plutonium (Pu) in Fddd by HISS (remark: doubtful: it relaxed to a cell whose proportions differ from the given one's by over 8%) → electronic density of states near the Fermi level (within about 0.2 eV) 0.457 states/eV per atom, average Fermi velocity 3.788 10⁵ m/s
FeIr4In3 in P4/mmm, +2.4% biaxial strain in the (001) plane by PBEsol+SOC → electronic density of states near the Fermi level (within about 0.2 eV) 0.510 states/eV per atom, largest atomic spin magnetic moment 3.174 μ_B, highest atom-resolved orbital moment m_L in absolute value 0.092 μ_B
Au4MnS4 in I-42m by PBEsol → electronic density of states near the Fermi level (within about 0.2 eV) 0.376 states/eV per atom, degree of spin polarisation around E_F 63.78 %, largest atomic spin magnetic moment 3.227 μ_B
SbB3N2P2 in P3m1 by MS-B86bl → electronic density of states near the Fermi level (within about 0.2 eV) 0.126 states/eV per atom
La2Rh in R-3m by LDA → electronic density of states near the Fermi level (within about 0.2 eV) 1.063 states/eV per atom, average Fermi velocity 3.729 10⁵ m/s
Re2GaC in P63/mmc by MS0 → electronic density of states near the Fermi level (within about 0.2 eV) 0.760 states/eV per atom
Ti3Fe4In in P4/mmm by mBEEF → electronic density of states near the Fermi level (within about 0.2 eV) 0.312 states/eV per atom
FeSn4 in P4/mcc by HSE06 (remark: doubtful) → electronic density of states near the Fermi level (within about 0.2 eV) 0.136 states/eV per atom
Cr2RhPt in Cmmm, in the unit cell of V2RhPt by rev-vdW-DF2 → electronic density of states near the Fermi level (within about 0.2 eV) 1.229 states/eV per atom, average Fermi velocity 3.033 10⁵ m/s, degree of spin polarisation around E_F 33.92 %, largest atomic spin magnetic moment 0.556 μ_B
MoPt2 in Immm by TM → electronic density of states near the Fermi level (within about 0.2 eV) 0.608 states/eV per atom, average Fermi velocity 5.366 10⁵ m/s
Ni4Rh5Zn in P4/mmm by LDA → electronic density of states near the Fermi level (within about 0.2 eV) 1.515 states/eV per atom
L12 AlCo3, (001) plane strained biaxially by +3% by HLE17 → electronic density of states near the Fermi level (within about 0.2 eV) 0.598 states/eV per atom, average Fermi velocity 3.252 10⁵ m/s, degree of spin polarisation around E_F -48.65 %, largest atomic spin magnetic moment 1.513 μ_B
Hf3Pd2Al3 in P-62m, -3% [1-100] uniaxial strain, lateral dimensions fixed by HSE12s → electronic density of states near the Fermi level (within about 0.2 eV) 0.442 states/eV per atom, E_strain 10.53 meV/atom, axial stress under uniaxial loading (tensile positive) -6.338 GPa
HfZr4Zn in P4/mmm by PBEsol → electronic density of states near the Fermi level (within about 0.2 eV) 1.204 states/eV per atom, Hill shear modulus 33.87 GPa, Hill-averaged Young's modulus 91.51 GPa, C11 149.3 GPa, C12 58.94 GPa, C13 95.01 GPa
Zr2Ni4GaSb in P-3m1, ε_[1-100] = -1%, uniaxial by r2SCAN → electronic density of states near the Fermi level (within about 0.2 eV) 0.503 states/eV per atom, E_strain 0.970 meV/atom, axial stress under uniaxial loading (tensile positive) -2.033 GPa
Mo2VSi2 in P4/mbm, (001) plane strained biaxially by -1.2% by PBEsol → electronic density of states near the Fermi level (within about 0.2 eV) 0.840 states/eV per atom, E_strain 3.983 meV/atom, mean in-plane normal stress in the tension-positive convention -3.638 GPa